Relaxed structures from a DFT study of the reaction O-H* + O-Sn(OH)3* → (O)2Sn(OH)2* + H2O (condensation; following O-H* + SnCl4 → O-SnCl3* + HCl and then O-SnCl3* + H2O → O-SnCl2(OH)* + HCl and then O-SnCl2(OH)* + H2O → O-SnCl(OH)2* + HCl and then O-SnCl(OH)2* + H2O → O-Sn(OH)3* + HCl; the grafted Sn is bonded to one O and two OH of the surface) on hydroxylated α-Al2O3(0001), with 15.3 bridging OH per nm²

They can include metastable forms, forms that only their symmetry keeps from distorting, and reference structures, such as a clean host or a free molecule. Many lattices were held, and may come from another functional. Learned potentials proposed many of the starting structures, and made any amorphous part.

A slab (49 Al, 3 Cl, 20 H, 84 O and 1 Sn atoms), relaxed in r2SCAN+rVV10 with the first 35 atoms held:
157
Lattice="12.5758 0 0 -6.2879 10.891 0 0 0 22.5" pbc="T T F"
Al 0.001 0 6
Al 8.085 1.556 6
Al 3.594 3.112 6
Al -0.897 4.668 6
Al 7.187 6.224 6
Al 2.696 7.78 6
Al -1.796 9.335 6
O 11.002 0.59 6.137
O 1.299 1.069 6.137
O 3.871 1.453 6.137
O 6.511 2.146 6.137
O 9.383 2.625 6.137
O -0.621 3.009 6.137
O 2.019 3.702 6.137
O 4.892 4.181 6.137
O 7.464 4.565 6.137
O -2.472 5.258 6.137
O 0.401 5.737 6.137
O 2.972 6.121 6.137
O 5.612 6.814 6.137
O -4.091 7.293 6.137
O -1.519 7.677 6.137
O 1.121 8.369 6.137
O 3.994 8.848 6.137
O 6.565 9.233 6.137
O -3.37 9.925 6.137
O -0.498 10.404 6.137
O 2.074 10.789 6.137
Al 5.391 1.038 7.002
Al 0.899 2.594 7.002
Al 8.984 4.149 7.002
Al 4.492 5.705 7.002
Al 0.001 7.261 7.002
Al -4.491 8.817 7.002
Al 3.594 10.373 7.002
Al 2.695 0.518 7.279
Al 10.78 2.075 7.28
Al 6.291 3.63 7.279
Al 1.795 5.186 7.276
Al -2.696 6.741 7.278
Al 5.393 8.3 7.28
Al 0.899 9.857 7.278
O 4.28 0.067 8.281
O 6.788 0.558 8.28
O 9.599 0.932 8.277
O -0.214 1.624 8.28
O 2.297 2.114 8.271
O 5.11 2.488 8.278
O 7.869 3.176 8.28
O 10.381 3.667 8.277
O 0.613 4.047 8.28
O 3.378 4.735 8.279
O 5.886 5.224 8.277
O 8.699 5.596 8.276
O -1.116 6.293 8.276
O 1.398 6.787 8.277
O 4.206 7.153 8.276
O 6.97 7.845 8.274
O -3.093 8.337 8.275
O -0.283 8.714 8.281
O 2.477 9.404 8.279
O 4.993 9.896 8.276
O -4.772 10.266 8.273
Al 3.598 3.105 9.135
Al 2.696 7.786 9.141
Al 8.089 1.556 9.155
Al -0.91 4.666 9.158
Al 7.187 6.222 9.151
Al -1.804 9.335 9.152
Al -6.281 10.889 9.156
Al 5.393 1.032 9.614
Al 0.892 2.581 9.605
Al 8.978 4.147 9.616
Al 4.498 5.706 9.603
Al -0.013 7.28 9.594
Al -4.493 8.817 9.607
Al 3.603 10.383 9.609
O 2.213 3.595 10.437
O 0.2 5.657 10.444
O 8.291 7.179 10.449
O 3.821 8.738 10.446
O 8.368 0.125 10.457
O 11.193 0.486 10.465
O 1.119 0.955 10.454
O 3.868 1.672 10.455
O 6.694 2.03 10.471
O 9.201 2.52 10.47
O -0.601 3.246 10.478
O 4.692 4.077 10.477
O 7.448 4.783 10.459
O -2.282 5.134 10.461
O 2.961 6.339 10.46
O 5.799 6.704 10.451
O -1.524 7.899 10.465
O 1.309 8.25 10.48
O 6.57 9.46 10.458
O -3.18 9.811 10.458
O -0.672 10.286 10.476
Al 1.76 5.177 11.252
Al 2.7 0.505 11.407
Al 10.791 2.084 11.407
Al 6.29 3.626 11.405
Al -2.724 6.719 11.372
Al 5.419 8.306 11.396
Al 0.924 9.86 11.376
Al -0.015 0.026 11.728
Al 8.069 1.579 11.727
Al 3.578 3.105 11.694
Al 7.145 6.238 11.722
Al 2.748 7.819 11.707
Al -1.812 9.335 11.715
Al -0.878 4.693 11.76
O 2.426 2.017 12.536
O 8.673 5.743 12.546
O 4.255 7.318 12.521
O 6.941 0.424 12.604
O 9.607 1.11 12.573
O -0.414 1.547 12.621
O 5.098 2.665 12.567
O 7.649 3.095 12.627
O -2.008 3.56 12.621
O 0.695 4.374 12.611
O 3.167 4.693 12.622
O 5.995 5.117 12.588
O -1.416 6.191 12.604
O 6.776 7.768 12.611
O -2.968 8.222 12.574
H 7.539 8.371 12.639
O -0.258 8.809 12.612
O 2.286 9.326 12.596
O 5.136 9.785 12.585
O -4.764 10.446 12.572
O -2.208 10.849 12.62
H 4.811 0.597 12.67
H 0.341 2.158 12.67
H 8.389 3.727 12.663
H 3.956 5.285 12.658
O 1.624 6.73 12.697
H 3.034 9.949 12.655
H 0.835 7.301 12.789
H -0.847 6.924 12.85
H 7.329 0.167 13.446
H 9.78 1.348 13.485
H 2.512 1.932 13.493
H 5.253 2.838 13.497
H -1.645 3.31 13.477
H 6.289 4.895 13.475
H 8.901 5.915 13.46
H 4.358 7.357 13.478
H -2.731 7.997 13.477
H -0.16 9.186 13.493
H 5.439 9.506 13.453
H -4.595 10.682 13.486
Sn 1.683 5.107 14.21
Cl 1.883 3.043 15.403
Cl 3.491 6.167 15.369
Cl -0.048 6.133 15.458

A slab (49 Al, 3 Cl, 20 H, 84 O and 1 Sn atoms), relaxed in r2SCAN+rVV10 with the first 35 atoms held:
157
Lattice="12.5758 0 0 -6.2879 10.891 0 0 0 22.5" pbc="T T F"
Al 0.001 0 6
Al 8.085 1.556 6
Al 3.594 3.112 6
Al -0.897 4.668 6
Al 7.187 6.224 6
Al 2.696 7.78 6
Al -1.796 9.335 6
O 11.002 0.59 6.137
O 1.299 1.069 6.137
O 3.871 1.453 6.137
O 6.511 2.146 6.137
O 9.383 2.625 6.137
O -0.621 3.009 6.137
O 2.019 3.702 6.137
O 4.892 4.181 6.137
O 7.464 4.565 6.137
O -2.472 5.258 6.137
O 0.401 5.737 6.137
O 2.972 6.121 6.137
O 5.612 6.814 6.137
O -4.091 7.293 6.137
O -1.519 7.677 6.137
O 1.121 8.369 6.137
O 3.994 8.848 6.137
O 6.565 9.233 6.137
O -3.37 9.925 6.137
O -0.498 10.404 6.137
O 2.074 10.789 6.137
Al 5.391 1.038 7.002
Al 0.899 2.594 7.002
Al 8.984 4.149 7.002
Al 4.492 5.705 7.002
Al 0.001 7.261 7.002
Al -4.491 8.817 7.002
Al 3.594 10.373 7.002
Al 2.695 0.516 7.28
Al 10.778 2.072 7.28
Al 6.292 3.629 7.277
Al 1.797 5.19 7.275
Al -2.695 6.744 7.278
Al 5.391 8.299 7.278
Al 0.899 9.855 7.28
O 4.273 0.071 8.284
O 6.784 0.56 8.278
O 9.598 0.932 8.279
O -0.215 1.624 8.284
O 2.294 2.118 8.284
O 5.106 2.488 8.28
O 7.871 3.174 8.281
O 10.385 3.663 8.278
O 0.614 4.042 8.282
O 3.379 4.73 8.275
O 5.892 5.221 8.275
O 8.703 5.594 8.275
O -1.116 6.292 8.272
O 1.398 6.784 8.274
O 4.213 7.155 8.268
O 6.974 7.844 8.275
O -3.095 8.341 8.273
O -0.286 8.715 8.276
O 2.478 9.404 8.275
O 4.991 9.895 8.275
O -4.776 10.27 8.278
Al 3.599 3.113 9.136
Al -0.906 4.67 9.141
Al 8.086 1.55 9.158
Al 7.196 6.22 9.15
Al 2.701 7.788 9.153
Al -1.801 9.335 9.158
Al 6.285 10.886 9.153
Al 5.388 1.034 9.614
Al 0.892 2.585 9.603
Al 8.981 4.139 9.613
Al 4.512 5.71 9.59
Al -0.01 7.282 9.6
Al -4.495 8.812 9.609
Al 3.587 10.37 9.615
O 0.203 5.628 10.434
O 2.987 6.346 10.417
O 5.813 6.695 10.444
O -1.529 7.904 10.449
O 8.354 0.121 10.462
O 11.186 0.474 10.469
O 1.103 0.962 10.472
O 3.85 1.685 10.466
O 6.691 2.035 10.468
O 9.203 2.515 10.474
O -0.598 3.225 10.497
O 2.199 3.616 10.473
O 4.697 4.079 10.472
O 7.462 4.782 10.461
O -2.28 5.131 10.454
O 8.307 7.179 10.457
O 1.308 8.251 10.461
O 3.802 8.736 10.455
O 6.558 9.447 10.456
O -3.192 9.812 10.465
O -0.691 10.297 10.47
Al 1.797 5.263 11.25
Al 2.679 0.509 11.387
Al 10.785 2.061 11.415
Al 6.299 3.625 11.402
Al -2.686 6.737 11.381
Al 5.386 8.272 11.388
Al 0.899 9.849 11.401
Al 8.062 1.571 11.731
Al 3.59 3.122 11.693
Al -0.909 4.679 11.711
Al 7.176 6.236 11.718
Al -1.822 9.362 11.735
Al 6.243 10.856 11.722
Al 2.669 7.791 11.751
O 4.232 7.295 12.504
O 4.034 0.01 12.612
O 6.924 0.445 12.596
O 9.601 1.103 12.57
O 2.354 2.085 12.576
O 5.095 2.655 12.57
O 7.654 3.095 12.626
O -1.991 3.548 12.619
O 6.021 5.115 12.584
H 4.001 5.278 12.626
O 8.718 5.753 12.553
O -1.304 6.203 12.57
O 1.589 6.607 12.58
H -0.573 6.843 12.632
O 6.77 7.751 12.611
O -2.938 8.215 12.608
H 7.528 8.36 12.645
O -0.278 8.876 12.553
O 2.26 9.314 12.625
O 5.113 9.738 12.588
O -4.772 10.451 12.558
H 4.792 0.619 12.663
O -0.464 1.452 12.673
H 1.079 3.403 12.662
H 8.393 3.726 12.661
O 0.704 4.308 12.651
O 3.222 4.674 12.651
H 3.023 9.916 12.669
H 0.378 1.895 12.819
H 7.246 0.168 13.458
H 9.777 1.3 13.491
H 2.594 1.931 13.5
H 5.251 2.86 13.494
H -1.668 3.328 13.497
H 6.309 4.895 13.474
H 8.896 5.974 13.469
H 4.372 7.351 13.457
H -2.569 7.941 13.454
H -0.058 8.936 13.484
H 5.409 9.459 13.458
H -4.565 10.577 13.485
Sn 1.822 5.477 14.216
Cl 1.957 3.395 15.395
Cl 3.637 6.485 15.403
Cl 0.037 6.391 15.462

A slab (49 Al, 3 Cl, 20 H, 84 O and 1 Sn atoms), relaxed in r2SCAN+rVV10 with the first 35 atoms held:
157
Lattice="12.5758 0 0 -6.2879 10.891 0 0 0 22.5" pbc="T T F"
Al 0.001 0 6
Al 8.085 1.556 6
Al 3.594 3.112 6
Al -0.897 4.668 6
Al 7.187 6.224 6
Al 2.696 7.78 6
Al -1.796 9.335 6
O 11.002 0.59 6.137
O 1.299 1.069 6.137
O 3.871 1.453 6.137
O 6.511 2.146 6.137
O 9.383 2.625 6.137
O -0.621 3.009 6.137
O 2.019 3.702 6.137
O 4.892 4.181 6.137
O 7.464 4.565 6.137
O -2.472 5.258 6.137
O 0.401 5.737 6.137
O 2.972 6.121 6.137
O 5.612 6.814 6.137
O -4.091 7.293 6.137
O -1.519 7.677 6.137
O 1.121 8.369 6.137
O 3.994 8.848 6.137
O 6.565 9.233 6.137
O -3.37 9.925 6.137
O -0.498 10.404 6.137
O 2.074 10.788 6.137
Al 5.39 1.038 7.002
Al 0.899 2.594 7.002
Al 8.984 4.149 7.002
Al 4.492 5.705 7.002
Al 0.001 7.261 7.002
Al -4.49 8.817 7.002
Al 3.594 10.373 7.002
Al 2.695 0.518 7.279
Al 10.78 2.075 7.28
Al 6.291 3.631 7.279
Al 1.795 5.186 7.276
Al -2.695 6.741 7.278
Al 5.393 8.3 7.28
Al 0.899 9.857 7.278
O 4.28 0.067 8.282
O 6.788 0.558 8.28
O 9.599 0.932 8.277
O -0.214 1.624 8.28
O 2.297 2.114 8.271
O 5.11 2.488 8.278
O 7.869 3.176 8.28
O 10.381 3.666 8.277
O 0.613 4.048 8.281
O 3.378 4.735 8.279
O 5.886 5.224 8.277
O 8.699 5.596 8.276
O -1.116 6.293 8.276
O 1.398 6.787 8.277
O 4.206 7.153 8.277
O 6.971 7.845 8.274
O -3.092 8.337 8.275
O -0.283 8.714 8.282
O 2.477 9.404 8.279
O 4.993 9.896 8.276
O -4.772 10.266 8.274
Al 3.598 3.105 9.136
Al 2.696 7.786 9.141
Al 8.089 1.556 9.155
Al -0.91 4.666 9.159
Al 7.187 6.222 9.151
Al -1.804 9.336 9.152
Al -6.28 10.889 9.156
Al 5.393 1.032 9.614
Al 0.892 2.581 9.605
Al 8.978 4.147 9.617
Al 4.498 5.706 9.603
Al -0.013 7.28 9.595
Al -4.493 8.817 9.607
Al 3.603 10.383 9.609
O 2.213 3.595 10.438
O 0.2 5.657 10.444
O 8.291 7.179 10.45
O 3.821 8.738 10.446
O 8.367 0.125 10.457
O 11.193 0.486 10.465
O 1.119 0.955 10.454
O 3.868 1.672 10.455
O 6.694 2.03 10.471
O 9.201 2.52 10.471
O -0.601 3.245 10.478
O 4.692 4.077 10.477
O 7.448 4.783 10.459
O -2.282 5.134 10.461
O 2.961 6.339 10.46
O 5.799 6.705 10.451
O -1.524 7.899 10.465
O 1.309 8.25 10.48
O 6.57 9.46 10.458
O -3.18 9.811 10.458
O -0.672 10.286 10.476
Al 1.76 5.177 11.252
Al 2.7 0.505 11.408
Al 10.791 2.084 11.407
Al 6.29 3.626 11.405
Al -2.724 6.719 11.372
Al 5.419 8.306 11.396
Al 0.924 9.86 11.377
Al -0.015 0.026 11.728
Al 8.069 1.579 11.727
Al 3.578 3.105 11.694
Al 7.145 6.238 11.722
Al 2.748 7.819 11.706
Al -1.812 9.335 11.716
Al -0.878 4.692 11.76
O 2.426 2.017 12.537
O 8.673 5.743 12.546
O 4.255 7.318 12.521
O 6.941 0.424 12.604
O 9.607 1.11 12.573
O -0.414 1.547 12.621
O 5.098 2.665 12.567
O 7.649 3.095 12.627
O -2.008 3.559 12.621
O 0.695 4.375 12.611
O 3.167 4.694 12.622
O 5.995 5.117 12.588
O -1.416 6.189 12.605
O 6.776 7.768 12.611
O -2.968 8.222 12.574
H 7.539 8.372 12.639
O -0.258 8.809 12.612
O 2.286 9.326 12.596
O 5.135 9.785 12.584
O -4.764 10.445 12.572
O -2.208 10.849 12.62
H 4.811 0.597 12.67
H 0.341 2.158 12.67
H 8.389 3.727 12.663
H 3.956 5.285 12.658
O 1.624 6.73 12.696
H 3.034 9.949 12.655
H 0.834 7.301 12.786
H -0.849 6.921 12.859
H 7.329 0.167 13.446
H 9.779 1.347 13.485
H 2.512 1.932 13.494
H 5.254 2.838 13.497
H -1.645 3.309 13.477
H 6.289 4.895 13.475
H 8.901 5.914 13.46
H 4.358 7.356 13.478
H -2.733 7.998 13.478
H -0.159 9.186 13.493
H 5.438 9.506 13.453
H -4.595 10.682 13.486
Sn 1.683 5.107 14.21
Cl 1.883 3.046 15.405
Cl 3.494 6.165 15.368
Cl -0.047 6.138 15.457

A slab (49 Al, 3 Cl, 20 H, 84 O and 1 Sn atoms), relaxed in r2SCAN+rVV10 with the first 35 atoms held:
157
Lattice="12.5758 0 0 -6.2879 10.891 0 0 0 22.5" pbc="T T F"
Al 0.001 0 6
Al 8.085 1.556 6
Al 3.594 3.112 6
Al -0.897 4.668 6
Al 7.187 6.224 6
Al 2.696 7.78 6
Al -1.796 9.335 6
O 11.002 0.59 6.137
O 1.299 1.069 6.137
O 3.871 1.453 6.137
O 6.511 2.146 6.137
O 9.383 2.625 6.137
O -0.621 3.009 6.137
O 2.019 3.702 6.137
O 4.892 4.181 6.137
O 7.464 4.565 6.137
O -2.472 5.258 6.137
O 0.401 5.737 6.137
O 2.972 6.121 6.137
O 5.612 6.814 6.137
O -4.091 7.293 6.137
O -1.519 7.677 6.137
O 1.121 8.369 6.137
O 3.994 8.848 6.137
O 6.565 9.233 6.137
O -3.37 9.925 6.137
O -0.498 10.404 6.137
O 2.074 10.789 6.137
Al 5.391 1.038 7.002
Al 0.899 2.594 7.002
Al 8.984 4.149 7.002
Al 4.492 5.705 7.002
Al 0.001 7.261 7.002
Al -4.491 8.817 7.002
Al 3.594 10.373 7.002
Al 2.695 0.517 7.278
Al 10.78 2.074 7.28
Al 6.291 3.63 7.279
Al 1.796 5.187 7.274
Al -2.695 6.744 7.278
Al 5.392 8.299 7.281
Al 0.899 9.857 7.278
O 4.278 0.069 8.278
O 6.789 0.562 8.278
O 9.6 0.933 8.277
O -0.214 1.619 8.279
O 2.297 2.113 8.271
O 5.111 2.491 8.277
O 7.871 3.179 8.281
O 10.382 3.669 8.277
O 0.615 4.043 8.276
O 3.379 4.734 8.278
O 5.889 5.224 8.279
O 8.701 5.598 8.279
O -1.118 6.293 8.272
O 1.398 6.786 8.275
O 4.206 7.153 8.279
O 6.972 7.843 8.278
O -3.093 8.338 8.275
O -0.285 8.714 8.279
O 2.477 9.404 8.279
O 4.991 9.893 8.277
O -4.774 10.264 8.275
Al 3.599 3.104 9.135
Al -0.905 4.668 9.145
Al 2.694 7.786 9.145
Al 8.09 1.558 9.155
Al 7.191 6.222 9.152
Al -1.803 9.339 9.153
Al -6.283 10.882 9.156
Al 5.395 1.037 9.613
Al 0.894 2.573 9.601
Al 8.983 4.151 9.616
Al 4.498 5.708 9.603
Al -0.016 7.282 9.594
Al -4.49 8.815 9.612
Al 3.596 10.377 9.611
O 2.215 3.591 10.435
O 0.199 5.641 10.423
O 8.365 0.129 10.459
O 11.19 0.478 10.465
O 1.117 0.95 10.455
O 3.869 1.675 10.453
O 6.697 2.04 10.47
O 9.205 2.523 10.47
O -0.606 3.232 10.466
O 4.693 4.082 10.481
O 7.461 4.79 10.467
O -2.28 5.139 10.473
O 2.957 6.336 10.459
O 5.799 6.703 10.456
O 8.304 7.182 10.465
O -1.525 7.901 10.461
O 1.305 8.253 10.472
O 3.808 8.734 10.454
O 6.565 9.451 10.462
O -3.18 9.81 10.462
O -0.676 10.296 10.462
Al 1.757 5.173 11.242
Al 2.701 0.503 11.405
Al 10.79 2.07 11.402
Al 6.294 3.633 11.407
Al -2.691 6.732 11.398
Al 5.396 8.294 11.4
Al 0.912 9.87 11.39
Al 12.559 0.013 11.726
Al 8.072 1.588 11.727
Al 3.581 3.106 11.695
Al -0.875 4.657 11.728
Al 7.162 6.245 11.716
Al 2.697 7.815 11.717
Al -1.797 9.342 11.72
O 2.427 2.015 12.537
O -1.271 6.221 12.541
O 4.213 7.305 12.533
O 6.942 0.455 12.604
O 9.61 1.11 12.571
O -0.411 1.538 12.618
O 5.101 2.675 12.568
O 7.658 3.105 12.629
O -1.999 3.551 12.632
O 0.692 4.316 12.588
O 3.166 4.696 12.633
O 6.013 5.125 12.592
O 8.692 5.774 12.593
O 1.54 6.69 12.647
H 0.63 7.07 12.635
O 6.764 7.763 12.62
O -2.939 8.222 12.6
H 7.507 8.392 12.646
O -0.244 8.877 12.572
O 2.281 9.33 12.607
O 5.129 9.776 12.589
O -4.766 10.436 12.574
O -2.216 10.858 12.618
H 4.811 0.597 12.67
H 0.348 2.146 12.657
H 8.4 3.733 12.68
H 3.939 5.309 12.66
H 3.04 9.938 12.654
H 7.313 0.186 13.45
H 9.778 1.35 13.484
H 2.541 1.916 13.489
H 5.256 2.834 13.5
H -1.603 3.267 13.463
H 6.321 4.883 13.469
H 8.755 6.084 13.498
H -1.355 6.166 13.501
H 4.31 7.393 13.487
H -2.641 8.06 13.498
H -0.11 9.156 13.481
H 5.435 9.502 13.458
H -4.599 10.686 13.485
Sn 1.647 5.087 14.176
Cl 1.996 3.071 15.412
Cl -0.256 5.878 15.423
Cl 3.264 6.34 15.399

A slab (49 Al, 2 Cl, 21 H, 85 O and 1 Sn atoms), relaxed in r2SCAN+rVV10 with the first 35 atoms held:
158
Lattice="12.5758 0 0 -6.2879 10.891 0 0 0 22.5" pbc="T T F"
Al 0.001 0 6
Al 8.085 1.556 6
Al 3.594 3.112 6
Al -0.897 4.668 6
Al 7.187 6.224 6
Al 2.696 7.78 6
Al -1.796 9.335 6
O 11.002 0.59 6.137
O 1.299 1.069 6.137
O 3.871 1.453 6.137
O 6.511 2.146 6.137
O 9.383 2.625 6.137
O -0.621 3.009 6.137
O 2.019 3.702 6.137
O 4.892 4.181 6.137
O 7.464 4.565 6.137
O -2.472 5.258 6.137
O 0.401 5.737 6.137
O 2.972 6.121 6.137
O 5.612 6.814 6.137
O -4.091 7.293 6.137
O -1.519 7.677 6.137
O 1.121 8.369 6.137
O 3.994 8.848 6.137
O 6.565 9.233 6.137
O -3.37 9.925 6.137
O -0.498 10.404 6.137
O 2.074 10.789 6.137
Al 5.391 1.038 7.002
Al 0.899 2.594 7.002
Al 8.984 4.149 7.002
Al 4.492 5.705 7.002
Al 0.001 7.261 7.002
Al -4.491 8.817 7.002
Al 3.594 10.373 7.002
Al 2.695 0.517 7.278
Al 10.78 2.073 7.28
Al 6.291 3.631 7.278
Al 1.796 5.187 7.274
Al -2.695 6.744 7.279
Al 5.392 8.299 7.28
Al 0.899 9.857 7.278
O 4.277 0.069 8.278
O 6.789 0.562 8.278
O 9.601 0.933 8.277
O -0.214 1.619 8.28
O 2.297 2.112 8.271
O 5.111 2.49 8.276
O 7.871 3.179 8.281
O 10.382 3.669 8.278
O 0.614 4.043 8.276
O 3.379 4.734 8.276
O 5.889 5.225 8.279
O 8.702 5.598 8.28
O -1.118 6.293 8.273
O 1.397 6.786 8.273
O 4.207 7.153 8.277
O 6.972 7.843 8.279
O -3.094 8.338 8.276
O -0.286 8.714 8.277
O 2.478 9.404 8.279
O 4.991 9.892 8.278
O -4.774 10.263 8.276
Al 3.599 3.105 9.133
Al -0.905 4.668 9.147
Al 2.694 7.784 9.144
Al 8.09 1.557 9.154
Al 7.191 6.223 9.153
Al -1.804 9.339 9.153
Al 6.292 10.881 9.158
Al 5.394 1.037 9.612
Al 0.894 2.572 9.6
Al 8.984 4.152 9.617
Al 4.498 5.709 9.601
Al -0.016 7.282 9.593
Al -4.492 8.815 9.614
Al 3.597 10.375 9.612
O 2.214 3.59 10.432
O 0.198 5.64 10.423
O 2.958 6.338 10.448
O 8.366 0.13 10.458
O 11.19 0.477 10.467
O 1.117 0.95 10.457
O 3.868 1.674 10.454
O 6.697 2.04 10.469
O 9.206 2.524 10.471
O -0.604 3.232 10.469
O 4.695 4.08 10.474
O 7.461 4.79 10.467
O -2.279 5.138 10.477
O 5.798 6.703 10.461
O 8.304 7.182 10.467
O -1.525 7.899 10.461
O 1.304 8.258 10.465
O 3.81 8.733 10.459
O 6.564 9.45 10.468
O -3.181 9.81 10.464
O -0.677 10.296 10.461
Al 1.761 5.176 11.237
Al 2.701 0.504 11.406
Al 10.791 2.07 11.402
Al 6.292 3.633 11.403
Al -2.69 6.731 11.399
Al 5.392 8.291 11.415
Al 0.911 9.871 11.386
Al 12.559 0.011 11.728
Al 8.072 1.589 11.726
Al 3.579 3.107 11.691
Al -0.869 4.656 11.733
Al 7.162 6.244 11.716
Al 2.695 7.817 11.715
Al -1.798 9.343 11.719
O 2.427 2.018 12.542
O -1.27 6.22 12.547
O 4.201 7.306 12.547
O 6.94 0.456 12.602
O 9.609 1.112 12.573
O -0.41 1.537 12.621
O 5.1 2.676 12.566
O 7.657 3.106 12.629
O -1.994 3.549 12.636
O 0.697 4.318 12.597
O 3.171 4.699 12.609
O 6.012 5.125 12.59
H 3.947 5.306 12.644
O 8.692 5.772 12.594
O 1.532 6.691 12.616
H 0.621 7.065 12.605
O 6.766 7.76 12.626
O -2.938 8.22 12.602
H 7.507 8.391 12.648
O -0.246 8.878 12.568
O 2.276 9.332 12.606
O 5.129 9.776 12.594
O -4.765 10.436 12.576
O -2.216 10.859 12.619
H 4.813 0.597 12.669
H 0.351 2.144 12.657
H 8.398 3.735 12.678
H 3.037 9.938 12.653
H 7.313 0.182 13.445
H 9.772 1.362 13.483
H 2.559 1.917 13.492
H 5.25 2.844 13.497
H -1.586 3.256 13.458
H 6.32 4.88 13.466
H 8.753 6.092 13.496
H -1.35 6.173 13.508
H 4.246 7.325 13.51
H -2.631 8.056 13.496
H -0.105 9.147 13.478
H 5.428 9.495 13.463
H -4.597 10.69 13.485
Sn 1.681 5.117 14.158
O 3.125 6.215 14.979
Cl 2.058 3.125 15.449
Cl -0.186 5.95 15.454
H 3.034 6.228 15.938

A slab (49 Al, 2 Cl, 21 H, 85 O and 1 Sn atoms), relaxed in r2SCAN+rVV10 with the first 35 atoms held:
158
Lattice="12.5758 0 0 -6.2879 10.891 0 0 0 22.5" pbc="T T F"
Al 0.001 0 6
Al 8.085 1.556 6
Al 3.594 3.112 6
Al -0.897 4.668 6
Al 7.187 6.224 6
Al 2.696 7.78 6
Al -1.796 9.335 6
O 11.002 0.59 6.137
O 1.299 1.069 6.137
O 3.871 1.453 6.137
O 6.511 2.146 6.137
O 9.383 2.625 6.137
O -0.621 3.009 6.137
O 2.019 3.702 6.137
O 4.892 4.181 6.137
O 7.464 4.565 6.137
O -2.472 5.258 6.137
O 0.401 5.737 6.137
O 2.972 6.121 6.137
O 5.612 6.814 6.137
O -4.091 7.293 6.137
O -1.519 7.677 6.137
O 1.121 8.369 6.137
O 3.994 8.848 6.137
O 6.565 9.233 6.137
O -3.37 9.925 6.137
O -0.498 10.404 6.137
O 2.074 10.788 6.137
Al 5.39 1.038 7.002
Al 0.899 2.594 7.002
Al 8.984 4.149 7.002
Al 4.492 5.705 7.002
Al 0.001 7.261 7.002
Al -4.49 8.817 7.002
Al 3.594 10.373 7.002
Al 2.695 0.517 7.279
Al 10.78 2.074 7.28
Al 6.291 3.631 7.28
Al 1.796 5.187 7.274
Al -2.695 6.743 7.279
Al 5.392 8.299 7.281
Al 0.899 9.857 7.278
O 4.277 0.069 8.279
O 6.789 0.562 8.278
O 9.6 0.933 8.277
O -0.214 1.618 8.279
O 2.297 2.112 8.272
O 5.11 2.491 8.279
O 7.871 3.179 8.281
O 10.381 3.67 8.277
O 0.615 4.042 8.275
O 3.38 4.734 8.279
O 5.889 5.225 8.281
O 8.701 5.598 8.281
O -1.119 6.293 8.271
O 1.399 6.786 8.273
O 4.207 7.153 8.279
O 6.972 7.843 8.28
O -3.093 8.338 8.276
O -0.286 8.714 8.279
O 2.478 9.404 8.279
O 4.991 9.892 8.277
O -4.773 10.263 8.275
Al 3.598 3.105 9.138
Al -0.904 4.669 9.145
Al 2.694 7.784 9.143
Al 8.09 1.558 9.154
Al 7.192 6.222 9.155
Al -1.803 9.339 9.154
Al -6.283 10.882 9.155
Al 5.394 1.037 9.613
Al 0.893 2.573 9.601
Al 8.984 4.153 9.618
Al 4.498 5.708 9.603
Al -0.018 7.281 9.593
Al -4.489 8.813 9.615
Al 3.596 10.376 9.61
O 2.217 3.591 10.435
O 0.197 5.641 10.414
O 8.365 0.129 10.458
O 11.191 0.476 10.464
O 1.118 0.951 10.456
O 3.87 1.677 10.458
O 6.696 2.04 10.471
O 9.204 2.523 10.47
O -0.611 3.23 10.46
O 4.693 4.084 10.484
O 7.46 4.789 10.468
O -2.279 5.141 10.477
O 2.959 6.336 10.458
O 5.799 6.702 10.46
O 8.305 7.182 10.47
O -1.524 7.9 10.464
O 1.305 8.255 10.466
O 3.809 8.733 10.455
O 6.566 9.451 10.464
O -3.18 9.81 10.465
O -0.676 10.296 10.462
Al 1.751 5.173 11.238
Al 2.703 0.506 11.406
Al 10.79 2.068 11.399
Al 6.293 3.633 11.407
Al -2.687 6.73 11.411
Al 5.396 8.293 11.401
Al 0.912 9.868 11.385
Al 12.56 0.013 11.724
Al 8.071 1.587 11.725
Al 3.578 3.114 11.701
Al -0.881 4.656 11.727
Al 7.162 6.244 11.72
Al 2.697 7.812 11.713
Al -1.798 9.342 11.719
O 2.428 2.017 12.544
O 4.21 7.302 12.541
O 6.942 0.451 12.604
O 9.608 1.104 12.569
O -0.412 1.536 12.617
O 5.1 2.677 12.572
O 7.659 3.103 12.63
O -2.004 3.543 12.627
O 0.687 4.303 12.561
O 3.156 4.699 12.648
O 6.017 5.123 12.597
O 8.691 5.769 12.591
O -1.275 6.209 12.557
O 1.532 6.688 12.624
H 0.628 7.081 12.616
O 6.763 7.763 12.623
O -2.938 8.221 12.605
H 7.507 8.391 12.649
O -0.244 8.874 12.572
O 2.28 9.326 12.605
O 5.13 9.775 12.591
O -4.765 10.437 12.575
O -2.214 10.858 12.621
H 4.812 0.598 12.669
H 0.343 2.15 12.654
H 8.403 3.729 12.675
H 3.922 5.32 12.677
H 3.038 9.936 12.651
H 7.323 0.181 13.444
H 9.778 1.356 13.478
H 2.546 1.913 13.495
H 5.257 2.847 13.501
H -1.602 3.267 13.458
H 6.343 4.873 13.466
H 8.779 6.06 13.5
H -1.224 6.188 13.525
H 4.3 7.424 13.492
H -2.621 8.041 13.493
H -0.105 9.167 13.475
H 5.447 9.501 13.456
H -4.6 10.692 13.484
Sn 1.584 5.1 14.161
O -0.119 5.794 14.972
Cl 1.922 3.102 15.44
Cl 3.123 6.4 15.454
H 0.002 6.03 15.898
